Computed values

Formula, Case, Theory, Remark, Most stable charge state over the full E_F range of the a-InGaZnO₄ bandgap [e]
O-deficient site (V_O) with added H close to the a-Al₂O₃/a-InGaZnO₄ interface, "depth in a-Al₂O₃ = 1.2 Å, relative to interface 1", HISS, one site in one model; shallow levels aren't counted; the passivant doesn't stay bonded at the defect; includes a wider rearrangement of the stack, 3
near-interface Al_Ga with added H in a-SiO₂/a-InGaZnO₄ (model 2), "depth in a-InGaZnO₄ = 2.3 Å, relative to interface 1", r2SCAN meta-GGA, one site in one model; shallow levels aren't counted, 1
"near-interfacial V_O in an amorphous HfO₂/InGaZnO₄ bilayer, both layers amorphous", "1.8 Å deep in the a-HfO₂ layer measured from interface 1, bonded to 3 Hf", TASK, one site in one model; shallow levels aren't counted; a lower structure may be missing, 2